DFT results

Calculations on Ba2ScPaO6 [I4/m, #87] with r²SCAN yield an ε(0) of 25.2.